Simulation summary

Compound & System & Theory & Remark & Ga 1s BE shift (initial state only) vs. mean Ga BE of the defect-free film [eV] & Initial-state Ga 1s core-level binding energy shift relative to the same atom in the defect-free structure [eV] \\
\hline
amorphous InGaZnO₄ & Ga atom (bonded to 5 O; 3.68 Å from the defect) at an O vacancy (charge 0; the missing O was bonded to 1 Ga and 3 Zn; nearest metals Ga at 1.5 Å, Zn at 1.5 Å, Zn at 2.6 Å, Zn at 2.7 Å and Ga at 3.6 Å) & r2SCAN meta-GGA & not checked against measurements; a learned potential made the glass; with the core hole its sign may differ & 0.03 & 0.12 \\